Computed values

crystal; symmetry; case; method; remark; result
reaction Rh(CH2CHCH2)3(g) + 3/2 H2(g) → Rh(s) + 3 CH3CHCH2(g); -; -; optB88-vdW//rev-vdW-DF2; this method missed its lab check, putting depositions too far uphill; "ΔE_elec of reaction -1.96 eV; ΔG at 200 °C with each gas at 1 bar -2.61 eV; ΔG at 300 °C with each gas at 1 bar -2.79 eV; ΔG at 400 °C with each gas at 1 bar -2.95 eV"
HfZrO4 (HZO); Pc; W_Hf defect, total magnetization (μB): 1 for q = -3, 0 for q = -4; HSE06; -; "E(−3/−4) - E_VBM 5.37 eV; E_CBM - E(−3/−4) 0.25 eV"
the gas-phase reaction Mo(OEt)6 → MoH(OEt)5 + MeCHO; -; -; PBE0-D3(BJ); not checked against measurements; "reaction enthalpy at 298 K 148.4 kJ/mol; reaction entropy ΔSr (298 K, 1 bar) 201 J/(mol K)"
NiZnSb (nickel zinc antimonide); F-43m; r2SCAN lattice parameters and atomic positions; LAK + Boltzmann transport with a constant mean free path; the same calculation in r2SCAN missed its lab check; "single-band carrier concentration at 295 K from the absolute value of the mean RH 3.19 ×10²² cm⁻³; Hall mobility per nanometre of carrier mean free path (T = 295 K) 1.98 cm2/V·s"
Cl_O in amorphous In-Zn oxide (In:Zn = 1:1); -; site mean; HSE06; "a learned potential made the glass; not checked against measurements; some sites trap no further electrons; some of its traps are shallow in r2SCAN, and may ionise in a larger cell"; E_CBM - E(+1/−1) -1.04 eV
4H-silicon carbide; P6_3mc; Co_i defect, N↑ − N↓ equivalent to 2 μB at q = +1 and 1 μB at q = 0, higher-lying local minimum at q = 0; r2SCAN; "one charge is never the lowest (negative U); one vibration describes it poorly; from an extrapolated curve; such barriers missed their lab check, and real ones can be far lower"; "classical thermal barrier for electron capture from the 1D configuration-coordinate model, starting charge state +1 0.01 eV; nonradiative electron capture barrier in the Marcus approximation, charge state +1 before capture 0.00 eV; Marcus barrier height for hole trapping at the defect with charge 0 0.14 eV"
amorphous 2:1:2 indium-gallium-zinc oxide; -; O atom (bonded to 1 In and 3 Zn at 1.92 to 2.05 Å), quenched sample no. 1, free of defects; HSE06 on r2SCAN geometries; "such values missed their lab check; a learned potential made the glass"; NQCC C_Q for ¹⁷O 1.63 MHz
zinc-blende SiGe; -; Ge_i defect, alloy with ordered site occupancy, spin-only moment 0 μ_B at charge state +2, 1 μ_B at charge state +1; DD-r2SCAN; "one charge is never the lowest (negative U); such values missed their lab check"; "Eem^vert (e⁻ capture, initial q = +2) 0.28 eV; vertical photoionisation energy for electron release from charge state +1 0.47 eV; vertical PL energy, valence band hole captured by the defect at q = +1 0.63 eV; E_abs for hole photoemission to the valence band from q = +2 (vertical) 0.82 eV"
gas-phase reaction PH2(tBu) + H2O → PH(tBu)(OH) + H2; -; -; transition-state theory on r2SCAN-D4//PBE0-D3(BJ); "not checked against measurements; the barrier from the reactants' complex may be much higher"; "log10 of the pseudo-first-order rate coefficient (s⁻¹) at 200 °C under 100 Pa of the co-reactant -24.1; log10 of the pseudo-first-order rate coefficient (s⁻¹) at 300 °C under 100 Pa of the co-reactant -19.5; log10 of the pseudo-first-order rate coefficient (s⁻¹) at 400 °C under 100 Pa of the co-reactant -16.2"
the reaction Ir(EtCp)(cod)* → Ir(cyclo[C(CHCH3)CHCHCHCH])(cod)* + H* on Ir(111) precovered with 0.6 (EtCp) per nm²; -; 1.61 nm² cell, cod: 1,5-cyclooctadiene; harmonic transition-state theory on rev-vdW-DF2; "this method missed its lab check on clean surfaces' barriers; may be too fast, as any rise to the separated fragments isn't counted"; "decadic logarithm of the forward rate coefficient in s⁻¹ at 200 °C 5.4; decadic logarithm of the forward rate coefficient in s⁻¹ at 300 °C 6.7; decadic logarithm of the forward rate coefficient in s⁻¹ at 400 °C 7.6"
am-InGaZnO4; -; "O atom (bonded to 1 Ga and 2 Zn; 2.62 Å from the defect) at an O vacancy holding one H (charge +1; as H on metal; the missing O was bonded to 1 In, 1 Ga and 2 Zn; nearest metals Zn at 2.1 Å, Ga at 2.1 Å, In at 2.1 Å, Zn at 2.3 Å and Zn at 3.3 Å)"; r2SCAN; "such values missed their lab check; a learned potential made the glass"; "NQCC C_Q for ¹⁷O 4.43 MHz; EFG asymmetry parameter η 0.57"
defect complex of an oxygen vacancy and an added nitrogen atom near the a-HfO2/a-InGa3Zn2O8 heterointerface; -; d_int = 1.0 Å (in a-HfO2, from interface #1); HISS; "one site in one model; includes a wider rearrangement of the stack; the same calculation in HSE06 missed its lab check"; "thermodynamic transition level ε(+4/+3) relative to the valence band maximum of amorphous InGa3Zn2O8 2.68 eV; thermodynamic transition level ε(+3/-1) relative to the valence band maximum of amorphous InGa3Zn2O8 3.01 eV"
C6H6 adlayer on the Mo(321) surface; -; supercell area of 1.67 nm²; rev-vdW-DF2; "not checked against measurements; a forced packing, past saturation"; average E_ads at 3.0 adsorbates/nm², negative for exothermic adsorption -1.72 eV
Nb-Ga compound Nb5Ga4; P6_3/mcm; r2SCAN lattice parameters and atomic positions; r2SCAN + SOC; -; vF (Fermi-surface average) 3.48 ×10⁵ m/s
gaseous CoF; -; -; ωB97M-V//PBE0-D3(BJ); spin-contaminated; ground-state spin multiplicity (2S+1) 3
bare (100)-oriented copper surface; -; ordered monolayer of the phosphonic acid C8H19O3P (R-PO(OH)2 → RPO3* + H2, R = octyl), packing density 4.51 molecules/nm², 2 per supercell; rev-vdW-DF2; "this kind of calculation missed its lab check; such changes were mostly too negative"; work function change upon coating -0.04 eV